{"formula": "interstitial O near the interface of SiO2 on Si0.5Ge0.5(001) strained to Si", "case": "0.1 Å into the Si0.5Ge0.5 from interface 1, bonded to 2 Si at charge 0, bonded to 2 Si at charge -2", "xc": "TASK", "remark": "one site in one model; one charge is only metastable; its rebonding leaves an atom further out short of a bond; the same calculation in HSE06 missed its lab check", "trap energy ET − EV for the 0/-1 transition, with respect to the Si0.5Ge0.5 valence band [eV]": 3.19, "trap energy ET − EV for the 0/-2 transition, with respect to the Si0.5Ge0.5 valence band [eV]": 1.77}